{"compound": "tetragonal BrCdI", "space_group": "P4̄m2", "system": "in the unit cell of HgBrI", "method": "DFT-LDA", "remark": "doubtful: it relaxed to a cell whose proportions differ from the given one's by over 8%", "C44 [GPa]": 8.58}
{"compound": "tetragonal Rh₂TiW", "space_group": "P4/mmm", "method": "PET-OMat-S (machine-learned potential)", "C44 [GPa]": 78.92, "Poisson's ratio νH in the Hill approximation": 0.340, "vL (polycrystal) [km/s]": 5.264, "vt (polycrystal) [km/s]": 2.594, "θD from the mean sound velocity [K]": 352.2}
{"compound": "tetragonal ordered Ga₀.₅Al₀.₅Bi", "space_group": "P4̄m2", "method": "DFT-LDA", "remark": "doubtful", "C44 [GPa]": 24.35, "Poisson's ratio νH in the Hill approximation": 0.309, "vL (polycrystal) [km/s]": 3.261, "vt (polycrystal) [km/s]": 1.714, "θD from the mean sound velocity [K]": 180.7}
{"compound": "trigonal Cd₅MgS₃Se₃", "space_group": "P3m1", "method": "PET-MAD-S 1.6 (machine-learned potential)", "C44 [GPa]": 13.58, "Poisson's ratio νH in the Hill approximation": 0.365, "vL (polycrystal) [km/s]": 3.957, "vt (polycrystal) [km/s]": 1.822, "θD from the mean sound velocity [K]": 204.8}
{"compound": "trigonal GeSSe", "space_group": "P3m1", "method": "PBE+D3(BJ)", "C44 [GPa]": 10.99, "Poisson's ratio νH in the Hill approximation": 0.262}
{"compound": "Sn2Si3Ge5", "space_group": "I-4m2", "method": "GFN1-xTB (tight binding)", "C44 [GPa]": 32.97, "Poisson's ratio νH in the Hill approximation": 0.319, "hardness (Vickers, empirical estimate) [GPa]": 4.482, "vL (polycrystal) [km/s]": 4.939, "vt (polycrystal) [km/s]": 2.545, "θD from the mean sound velocity [K]": 290.9}
{"compound": "trigonal AlN₆Sc₅", "space_group": "P31m", "method": "PET-MAD-S 1.6 (machine-learned potential)", "C44 [GPa]": 140.8, "Poisson's ratio νH in the Hill approximation": 0.303, "vL (polycrystal) [km/s]": 8.328, "vt (polycrystal) [km/s]": 4.425, "θD from the mean sound velocity [K]": 629.5}
{"compound": "simple cubic elemental silicon", "method": "DFT-LDA", "C44 [GPa]": 14.95, "Poisson's ratio νH in the Hill approximation": 0.373, "experiment": "Si (Fd-3m): Poisson's ratio = 0.22 (298 K)"}
{"compound": "Y2AuAgSb4", "space_group": "P-4m2", "method": "PET-OMat-S (machine-learned potential)", "C44 [GPa]": 32.80}
{"compound": "trigonal Al₃Ga₃N₅P", "space_group": "P3m1", "method": "PET-MAD-S 1.6 (machine-learned potential)", "C44 [GPa]": 75.63, "Poisson's ratio νH in the Hill approximation": 0.280, "hardness (Vickers, empirical estimate) [GPa]": 12.80, "vL (polycrystal) [km/s]": 7.898, "vt (polycrystal) [km/s]": 4.364, "θD from the mean sound velocity [K]": 629.6}
{"compound": "rhombohedral ordered Sn₀.₅Ge₀.₁Si₀.₄", "space_group": "R3m", "method": "PET-MAD-S 1.6 (machine-learned potential)", "C44 [GPa]": 23.81, "Poisson's ratio νH in the Hill approximation": 0.293, "hardness (Vickers, empirical estimate) [GPa]": 3.988, "vL (polycrystal) [km/s]": 4.379, "vt (polycrystal) [km/s]": 2.369, "θD from the mean sound velocity [K]": 260.9}
{"compound": "Sc2InN3", "space_group": "I4/mmm", "method": "PET-OMat-S (machine-learned potential)", "C44 [GPa]": 125.0, "Poisson's ratio νH in the Hill approximation": 0.231, "vL (polycrystal) [km/s]": 7.698, "vt (polycrystal) [km/s]": 4.552, "θD from the mean sound velocity [K]": 654.6}
{"compound": "Sc3Ga2AlN6", "space_group": "P3m1", "method": "PET-MAD-S 1.6 (machine-learned potential)", "C44 [GPa]": 58.47, "Poisson's ratio νH in the Hill approximation": 0.324, "vL (polycrystal) [km/s]": 7.682, "vt (polycrystal) [km/s]": 3.923, "θD from the mean sound velocity [K]": 560.9}
{"compound": "Ta2Nb3P5", "space_group": "P-6m2", "method": "PET-OMat-S (machine-learned potential)", "C44 [GPa]": 182.1, "Poisson's ratio νH in the Hill approximation": 0.241, "vL (polycrystal) [km/s]": 6.529, "vt (polycrystal) [km/s]": 3.813, "θD from the mean sound velocity [K]": 498.6}
{"compound": "AgReO4", "space_group": "I41/a", "method": "GGA-PBE", "C44 [GPa]": 4.13, "Poisson's ratio νH in the Hill approximation": 0.424, "vL (polycrystal) [km/s]": 2.315, "vt (polycrystal) [km/s]": 0.843, "θD from the mean sound velocity [K]": 115.4}
{"compound": "tetragonal BN₂Sc", "space_group": "P4/mmm", "method": "DFT-LDA", "C44 [GPa]": 118.9}
{"compound": "rhombohedral As₆Ga₇Sb", "space_group": "R3m", "method": "PET-OMAD-S (machine-learned potential)", "C44 [GPa]": 31.58}
{"compound": "1T-hafnium(IV) sulfide", "space_group": "P3̄m1", "method": "PET-OMAD-S+D3(BJ) (machine-learned potential)", "C44 [GPa]": 19.74, "Poisson's ratio νH in the Hill approximation": 0.227}
{"compound": "tetragonal AlNiRuTa", "space_group": "P4mm", "method": "PET-OMat-S (machine-learned potential)", "C44 [GPa]": 74.92, "Poisson's ratio νH in the Hill approximation": 0.360, "vL (polycrystal) [km/s]": 5.026, "vt (polycrystal) [km/s]": 2.349, "θD from the mean sound velocity [K]": 324.9}
{"compound": "tetragonal BiPTe₂Th₂", "space_group": "P4̄m2", "method": "SevenNet-0 (machine-learned potential)", "C44 [GPa]": 19.15, "Poisson's ratio νH in the Hill approximation": 0.363, "vL (polycrystal) [km/s]": 3.284, "vt (polycrystal) [km/s]": 1.524, "θD from the mean sound velocity [K]": 166.7}
{"compound": "rhombohedral Al₂Ga₃InP₆", "space_group": "R3", "method": "PET-MAD-S 1.6+D3(BJ) (machine-learned potential)", "C44 [GPa]": 36.97}
{"compound": "trigonal AlGaNP", "space_group": "P3m1", "method": "GGA-PBE", "C44 [GPa]": 49.35}
{"compound": "GaBP2", "space_group": "P3m1", "method": "PET-MAD-S 1.6 (machine-learned potential)", "C44 [GPa]": 69.64}
{"compound": "tetragonal CaNb₂O₆Sr", "space_group": "P4/mmm", "method": "SevenNet-0 (machine-learned potential)", "C44 [GPa]": 38.82}